Computed values

Rh(111) with adsorbed cyclo-CH(O)CHCHCHCHCH by rev-vdW-DF2 => minimum adsorbate–surface O–Rh distance 1.98 Å, minimum adsorbate–surface C–Rh distance 2.12 Å, O-C bond length of the adsorbed species 1.41 Å, maximum C-C bond length within the adsorbate 1.52 Å
gas-phase ligand-exchange reaction WF6 + Al(CH3)2Cl → WClF5 + Al(CH3)2F by r2SCAN-D4//ωB97X-D3(BJ) (remark: not checked against measurements) => Δ_rH(298 K) 15.3 kJ mol⁻¹
a 4-atom Ir cluster on monolayer h-BN, lowest flat-lying form by r2SCAN+rVV10 (remark: the flat form may be barely stable, or a saddle; the flat form isn't level) => r_min(Ir-Ir) within the cluster 2.37 Å, shortest interatomic distance to N in the surface 2.21 Å, total Bader charge of the cluster -0.01 e, Σm_Hirshfeld over the cluster atoms (spin only) 3.8 μ_B, adhesion energy from a single-point free-cluster reference at the supported geometry (positive if bound) 1.92 eV
SiMe3Cl adsorbed on bare α-quartz SiO2(0001), closed by siloxane bridges, coverage 0.70 per nm², intact by rev-vdW-DF2//r2SCAN+rVV10 (remark: not checked against measurements) => binding energy to the surface (negative if bound) -0.32 eV
noncentrosymmetric orthorhombic Pca2₁ polymorph of Hf0.5Zr0.5O2, (001) film, +2% epitaxial strain, one Hf16Zr16O64 SQS supercell by r²SCAN (remark: not checked against measurements) => average clamped static dielectric constant 26.4, ε_zz^S (static, z along the film normal) 26.9, mean optical dielectric constant 4.86, clamped static relative permittivity along a (long axis) 21.5, static relative permittivity ε_r along the b axis at constant strain 30.6, ε_cc(0) at fixed strain, c being the polar axis 26.9
Ta(NMe2)5 adsorbed on bare anatase TiO2(101), 0.52 intact molecules per nm² by r2SCAN+rVV10 => shortest Ta-O bond length between adsorbate and surface 2.27 Å, shortest N-Ti bond length between adsorbate and surface 2.14 Å, largest Δd(Ta-N) on adsorption 0.317 Å, largest Δd(C-N) on adsorption 0.036 Å, largest Δd(C-H) on adsorption -0.011 Å
WSi2 (tungsten disilicide) in I4/mmm, #139, platinum diffusing by the vacancy mechanism, replacing tungsten, with a tungsten-site vacancy as its partner by PBEsol on r2SCAN geometries (remark: not checked against measurements; may not be converged with the cell's size) => impurity–vacancy binding energy (positive if attractive) 0.41 eV
Al7 N8 Sc1 in Cm, #8, zinc replacing scandium, ordered alloy by DD-RSH-CAM (remark: this method missed its lab check on levels) => ZPL (e⁻ capture at q = 0) 4.35 eV, relaxation energy for electron capture in charge state 0 0.84 eV, mean phonon energy ħω for electron capture at q = 0 69 meV, S (Huang–Rhys, lower bound) for e⁻ capture at q = 0 12.2, classical barrier height E_b for radiationless electron capture at defect charge 0 3.65 eV, emission peak energy for radiative electron capture in charge state 0 3.51 eV
•N≡Ga3 center near the interface of Al2O3 on GaN(0001), 1.0 Å into the GaN from interface 2, the N face, (000-1), of GaN against Al2O3, total charge 0, reaction: N• + H2 → N-H + H by HISS (remark: one path at one site in one model; the start is hardly a minimum; not checked against measurements) => energy barrier from the initial state to the transition state 0.02 eV, energy of the final state relative to the initial state -0.49 eV
monolayer Ga2S3 in the α-In2Se3 structure, under -2% biaxial strain, relaxed from a polar initial structure, fourfold-coordinated metal at the bottom and sixfold-coordinated metal on top by LDA (remark: not checked against measurements) => valence-band maximum (VBM) vs. vacuum above the slab -6.763 eV, CBM vs. vacuum (top surface) -5.173 eV
[Sb(OH)5(H2O)] dissolved in water, geometry: octahedral, multiplicity: 1 by B3LYP-D4/C-PCM with no outer waters => shortest Sb–OH bond length 1.984 Å, largest Sb–O(hydroxido) bond distance 2.001 Å, antimony–water bond length 2.286 Å
RhSi (rhodium silicide) in Pnma, #62, monocrystalline with (100) top facet, current flow along [010], zero surface specularity by r2SCAN + a Boltzmann size-effect model (remark: not checked against measurements; its bulk resistivity comes from a calculation that missed its lab check) => 295 K resistivity of a square nanowire, 5 nm × 5 nm cross-section 39.5 μΩ cm, 295 K resistivity of a square nanowire, 10 nm × 10 nm cross-section 31.2 μΩ cm, 295 K resistivity of a square nanowire, 20 nm × 20 nm cross-section 27.3 μΩ cm